Computed values

amorphous InGaZnO4 of low density (5.53 g/cm³), O atom (bonded to 1 In, 1 Ga and 1 Zn; 3.85 Å from the defect) at an O vacancy holding two H (charge +2; as one H on metal and a hydroxyl; the missing O was bonded to 1 In and 2 Ga; nearest metals Ga at 1.7 Å, In at 2.2 Å, Ga at 2.5 Å, Zn at 3.0 Å and Ga at 3.5 Å) by r2SCAN meta-GGA (remark: such values missed their lab check; a learned potential made the glass) → C_Q(¹⁷O) 5.69 MHz, η (EFG) 0.81
an isolated pair of neutral Sc and As atoms, lowest electronic state found, the interaction energy over the bare nuclei's repulsion by scalar-relativistic r2SCAN (remark: not checked against measurements) → screening function χ at an internuclear separation of 1.2 Å 0.00547, screening function χ at an internuclear separation of 1.3 Å 0.00383, screening function χ at an internuclear separation of 1.4 Å 0.00265, screening function χ at an internuclear separation of 1.5 Å 0.00175, screening function χ at an internuclear separation of 1.6 Å 0.00107, screening function χ at an internuclear separation of 1.8 Å 0.000139